Q: What does DFT-PBEsol give for CuCrTe2 (R-3m)?
A: The formation energy is 0.10 eV per atom.

Task: estimate the vdW-DF-cx result for BaH₅RhSr (No. 44).
Answer: formation energy -0.67 eV per atom

Q: What does SCAN give for Ni₂Sn₃ (No. 164) (remark: doubtful: it includes the strain energy of another functional's geometry)?
A: The formation energy is -0.03 eV per atom.

Q: What does MACE-MPA-0 (machine-learned potential) give for Cd₂In₃TaZn (No. 12)?
A: The formation energy is 0.11 eV per atom.

Q: What does PET-MAD-S 1.6 (machine-learned potential) give for Ga₂Y₃Zn (No. 139) (I4/mmm atomic arrangement with 56% mixed pairs)?
A: The formation energy is -0.59 eV per atom.

Q: What does MACE-MPA-0 (machine-learned potential) give for AlSc₂Si₂ (No. 71)?
A: The formation energy is -0.68 eV per atom.

Task: estimate the DFT-PBEsol result for AsLa₂Se (No. 69).
Answer: formation energy -1.83 eV per atom

Q: What does DFT-PBEsol give for Fe₂Mn₃NiPt₂ (No. 25)?
A: The formation energy is -0.01 eV per atom.

Task: estimate the DFT-PBEsol result for CdCu₂GeS₂Se₂ (No. 5).
Answer: formation energy -0.37 eV per atom

Task: estimate the SevenNet-0 (machine-learned potential) result for BaILuO₆ (No. 149).
Answer: formation energy -2.03 eV per atom

Task: estimate the SCAN+rVV10 result for C₁₀H₁₀Au₂Cl₂N₂Se₂ (No. 2) (remark: doubtful: it includes the strain energy of another functional's geometry).
Answer: formation energy -0.04 eV per atom

Q: What does DFT-r2SCAN give for Al₄Au₂Ca₂PdPt (No. 38)?
A: The formation energy is -0.82 eV per atom.

Task: estimate the DFT-HSE06 result for Pb₂Se₄SnZn (No. 123) (remark: doubtful: it includes the strain energy of another functional's geometry).
Answer: formation energy -0.46 eV per atom

Task: estimate the DFT-r2SCAN result for Cu₃Ga₂Ni₃ (No. 47).
Answer: formation energy -0.22 eV per atom

Task: estimate the DFT-PBEsol result for SiTi₂ (No. 63).
Answer: formation energy -0.60 eV per atom

Task: estimate the DFT-r2SCAN result for GdPtSi (No. 109).
Answer: formation energy -1.23 eV per atom

In experiments on NbS2 (phase not stated), the formation enthalpy is -356 kJ/mol (298.15 K).
Task: estimate the HSE06+D3(BJ) result for NbS₂ (No. 194) (initialized in the P63/mmc phase).
Answer: formation energy -1.26 eV per atom

Q: What does DFT-PBEsol give for Al₅LaMn₂ (No. 139)?
A: The formation energy is -0.21 eV per atom.

Task: estimate the N12 result for CaIn₆Sc (No. 123).
Answer: formation energy -0.32 eV per atom

Q: What does SevenNet-l3i5 (machine-learned potential) give for CrCo2Ge (Fm-3m)?
A: The formation energy is -0.16 eV per atom.

Q: What does DFT-HSE06 give for LiTa3O8 (P21/c) (remark: doubtful: it includes the strain energy of another functional's geometry)?
A: The formation energy is -2.91 eV per atom.

Q: What does DFT-PBEsol give for BN₄PSi (No. 146)?
A: The formation energy is -0.95 eV per atom.

Q: What does PET-OMAD-S (machine-learned potential) give for BaYAgTe3 (Cmcm)?
A: The formation energy is -1.26 eV per atom.

Q: What does DFT-r2SCAN give for Lu2NO (Fd-3m)?
A: The formation energy is -2.61 eV per atom.